1. Hf2Pt2S6TeSe (space group P1): LDA (remark: doubtful: it includes the strain energy of another functional's geometry) E_f -1.1 eV/atom
2. BaMnAs2O8 (space group C2/m, #12): r2SCAN E_f -2.0 eV/atom